Formula	Space group	Case	Method	Remark	Result
fcc iridium (111) surface with one adsorbed chlorine atom per cell	-	A = 102 Å² per surface cell	DFT (r2SCAN)	not checked against measurements	fraction of reflected electrons with conserved in-plane wavevector 0.76; share of reflected electrons that change band 0.44
gaseous As2H4	-	name: diarsane	ωB97M-V//ωB97X-D3(BJ)	not checked against measurements	AEA 0.06 eV; vertical detachment energy of the anion 0.85 eV
second transition state in the aqueous cleavage of the Si-H bond of SiH(SiH3)2-H (a cluster model of silicon) by F⁻	-	1 further explicit water, etchant at 1 mol/L, associative path; at this point: Si-H breaks and H transfer	ωB97M-V/SMD//B3LYP-D4	-	Si(central)–H(leaving) Wiberg index 0.06; partial charge on the central Si from IAO population analysis 0.70 e; IAO partial charge of the leaving hydrogen atom -0.15 e
silicon monovacancy near the interface of Si3N4 with the (001) face of silicon	-	3.8 Å into the Si from interface 2, Si coordination 4	TASK	one site in one model; includes a wider rearrangement of the stack; not converged with the cell's size; the same calculation in HSE06 missed its lab check	effective U for charge state 0 0.86 eV
orthorhombic Pbca (antipolar) HfO2 doped with Sn at a 3.12% cation-site fraction and made O-deficient by uncompensated vacancies on 1.56% of O sites	-	zero stress, one Hf31SnO63 special quasirandom structure (SQS)	DFT-PBEsol	not checked against measurements	relative energy (polar Pca2_1 phase = 0) -11.7 meV per formula unit
Cu2Cd Laves phase	P63/mmc	-	r²SCAN + SOC + Boltzmann transport	the same calculation in r2SCAN missed its lab check	ρ_a(295 K), phonon-limited 6.40 μΩ-cm; c-axis phonon-limited resistivity at 295 K 8.33 μΩ-cm; direction-averaged phonon-limited resistivity at 295 K 6.93 μΩ-cm
amorphous HfO2 on amorphous SiO2	-	Hf atom (bonded to 6 O at 1.97 to 2.73 Å; 2.1 Å from the defect's centre; 4.8 Å into the amorphous HfO2 from the interface) at an O vacancy (charge +1; spin moment 1 μB; 5.5 Å into the amorphous HfO2 from the interface) in a stack	PBEsol ΔSCF on HSE06 geometries	atoms' shifts narrowly missed their lab check; one small model of the interface; the mean of any spin-split line; the frozen core made Hf's shifts 21% too large in test molecules	Hf 4f core-level shift with respect to the mean binding energy in the interior of a-HfO2 without the defect -0.47 eV
α-cristobalite SiO2(101) with 4.9 single silanols per nm²	-	band of the Hf-N stretch of NH2 bonded to Hf and N (mixed with the skeletal bend at NH bonded to Hf and N; one mode per cell) at the reacting site after the step O-HfCl3* + N2H4 → O-HfCl2(NHNH2)* + HCl (earlier: HfCl4 binds at O-H and loses Cl as HCl), 1.6 nm² cell	rev-vdW-DF2	the product may have lower forms	average length of the stretching bonds 2.289 Å
amorphous InGaZnO4 of low density (5.24 g/cm³)	-	O atom (bonded to 3 In; 3.52 Å from the defect) at interstitial H (charge -1; as H on metal; nearest metals In at 1.9 Å, In at 2.1 Å, Ga at 3.1 Å, Zn at 3.3 Å and Zn at 3.5 Å)	LAK on r²SCAN geometries	such values missed their lab check; a learned potential made the glass; usually not the lowest form at this charge	¹⁷O quadrupolar coupling constant C_Q 4.22 MHz
the reaction SiH3SiH2* → SiH3* + SiH2* on Si-terminated MnP-type RhSi(011) (axes b < a < c)	-	-	harmonic transition-state theory on r²SCAN+rVV10//rev-vdW-DF2	the same calculation in rev-vdW-DF2 missed its lab check on barriers; the saddle has no imaginary mode on a rigid slab; the saddle is mainly another motion than the bond's breaking	log₁₀(k_−1/s⁻¹), reverse step, per site with θ = 1 for each reacting adsorbate, T = 300 °C 3.4
AlN (aluminum nitride)	-	interstitial Al, charge +2, spin 1/2, about C3v symmetry, nucleus: Al with 4 N at 1.83 to 2.21 Å and 1 Al at 2.41 Å, 2.41 Å from the atom with the most spin, mean of 3 alike	DD-PBE0 on HSE06 geometries	this charge is never the stable one; the isotropic part lacks core polarization	²⁷Al Fermi contact coupling A_iso -17.3 MHz; ²⁷Al anisotropic hyperfine constant b (A∥ = a + 2b) 4.57 MHz
otherwise H-saturated Si(001)(2×1) containing rebonded SB steps	-	reaction SiHCl3(g) → SiHCl2* + Cl* (dissociative adsorption) at the two atoms of the upper terrace's last dimer (bare Si and bare Si), 4.73 nm² surface cell	r²SCAN+rVV10	this method missed its lab check on barriers; a bare dimer is flat rather than buckled in some state	activation barrier relative to the adsorbed state 0.25 eV; TS energy vs. separated reactants -0.08 eV; backward reaction barrier 2.25 eV; E_a,overall (largest energy increase from any state to a later one) 0.25 eV
clean Mo(110) surface	-	bis(ethylbenzene)molybdenum adsorbed on a full inhibitor layer of trimethoxy(propyl)silane (bound by Si(nPr)(OMe)3 → SiC5H13O2* + CH2O* + ½ H2; 2.0 per nm²), less one molecule per cell,, surface cell area 1.54 nm², p = 10 Pa	transition-state theory on optB88-vdW//r²SCAN+rVV10	not checked against measurements; with estimated vibrations	log10 of the equilibrium fractional coverage by the intact molecule at 250 °C, ignoring reactions -0.8
hydroxylated bixbyite In2O3(111), with 3.4 bridging OH per nm², after replacing 1.1 OH per nm² by Br	-	1.78 nm² cell	rev-vdW-DF2//r²SCAN+rVV10	-	ΔV_vac relative to the unmodified surface, referenced to the bulk-like potential in the slab interior 0.67 eV
third transition state in the aqueous cleavage of the Si-N bond of Si(NH2)2(OH)-NHSiH3 (a cluster model of silicon nitride) by acetic acid	-	3 further explicit waters, etchant at 1 mol/L, associative path; at this point: H transfer	ωB97M-V/SMD//B3LYP-D4	-	Si(central)–N(leaving) Wiberg index 0.76; partial charge on the central Si from IAO population analysis 1.78 e; IAO partial charge of the leaving nitrogen atom -1.18 e
HCHO* ⟶ CH2* + O* at the Si-terminated (011) facet of IrSi (lattice constants b < a < c)	-	-	RPBE//rev-vdW-DF2	-	E_a from the adsorbed reactant 1.20 eV; E_a,app (from the gas-phase reactant) 0.02 eV
Ti–N bond-breaking reaction of TiF3-NH2 (a cluster representing an oxidized titanium nitride surface) with F⁻ in water	-	3 additional explicit water molecules, 1 M etchant, pathway in which the metal first binds the incoming group	PBE0-D3(BJ)/SMD//B3LYP-D4	this method missed its lab check; the change with temperature is unreliable; the metal has fewer neighbors than in many solids, so may react far more easily than its film; the metal may hold too few waters; ωB97M-V's barriers on metals are below measured ones	common logarithm of the transition-state theory (TST) rate per bond per second in 1 molar etchant at 80 °C 7.7
model 2 of the SiO2/Si(001) interface	-	Si atom (bonded to 4 O at 1.60 to 1.61 Å; 4.0 Å into the amorphous SiO2 from the interface) in a stack	r²SCAN ΔSCF on HSE06 geometries	atoms' shifts narrowly missed their lab check; one small model of the interface; the frozen core made Si's shifts 12% too large in test molecules; includes this model's interface dipole	E_B − ⟨E_B⟩ for Si 2p (average taken inside the Si layer) 3.98 eV
SiF4 adsorbed on chlorinated rutile TiO2(110), with 2.6 terminal Cl and 2.6 bridging Cl per nm²	-	coverage 0.87 per nm², intact	r²SCAN+rVV10	at best metastable, as a reacted form is lower in r2SCAN+rVV10	adsorbate net charge from Bader analysis -0.02 e; VL shift upon adsorption -0.28 eV
gaseous WO2Br	-	-	ωB97M-V//PBE0-D3(BJ)	-	2S+1 of the ground state 2
single Zr atom adsorbed on graphene	-	-	r²SCAN+rVV10	this method missed its lab check on barriers	E_a for hopping along the fast-diffusion direction 0.449 eV
Br-atom loss on electron ionization of gaseous SiClBrI (products: SiClI⁺ + Br + 2 e⁻)	-	-	B2GP-PLYP-D3(BJ)//ωB97X-D3(BJ)	not checked against measurements	thermochemical threshold E_th(0 K) 11.23 eV
a-SiCN:H (39 at.% H, Si36N22C28H54)	-	reaction Si-H + H2O → Si-OH + H2 of one molecule with one Si-H bond, at one 1.49 Å bond picked for a low transition state, with the attacked Si bonded to 1 H, 2 N and 1 C, and the leaving H to 1 Si, with the molecule beside it, before it reacts	r²SCAN+rVV10	the glass is a bond-switching model	internuclear distance r between the attacked silicon and the leaving hydrogen 1.49 Å; distance between the attacked Si and the O of the molecule 4.34 Å; r(O_mol···H_transferred) 0.97 Å; internuclear distance r between the leaving and transferred H atoms 3.92 Å
Cl on O's site in amorphous In-Ga-Zn oxide (In:Ga:Zn = 1:1:4)	-	Fermi level at the conduction band minimum, against ½Cl2 and ½O2	HISS	a learned potential made the glass; not checked against measurements	root-mean-square deviation of the formation energy from its site average, charge +1 0.72 eV